First-principles data

## TiZrSi₂ in Pmc2₁, No. 26, neutral vacancy on the zirconium sublattice, supercell size: 32 atoms
PBEsol results
average outward relaxation of the first-neighbor shell around the defect: -0.129 Å
greatest distance moved by any host atom: 0.171 Å